Simulation summary

With HSE06+D3(BJ), we obtain for HgS (space group Pnma, #62) (remark: doubtful) a mean electron effective mass of 0.34 m_e. Experiment gives HgS (zinc blende, F-43m) an electron mass of 0.05 m_e.
Calculations on Cs₂Cu₂SSe (space group Amm2, #38) with r2SCAN meta-GGA yield a mean electron effective mass of 0.38 m_e.
Calculations on Ag₆TeO₆ (space group R3̄, #148) with r2SCAN meta-GGA yield a mean electron effective mass of 0.56 m_e.
With rVV10, we obtain for a two-dimensional crystal of Sn₃Ge₂S₅Se₅ (space group Cm, #8) (1 monolayer) a mean electron effective mass of 0.37 m_e.
Calculations on a two-dimensional crystal of AgHS (space group Aem2, #39) (1 monolayer) with rev-vdW-DF2 yield a mean electron effective mass of 0.42 m_e.
With DFT-LDA, we obtain for Mg₂AgGaS₄ (space group I4̄2m, #121) a mean electron effective mass of 0.21 m_e.
Calculations on NaLiAu₂Br₄ (space group P2/m, #10) with r2SCAN meta-GGA yield a mean electron effective mass of 0.43 m_e.
With r2SCAN+D3(BJ), we obtain for Cu₂Sb₂SeSTe₂ (space group P2/m, #10) a mean electron effective mass of 0.12 m_e.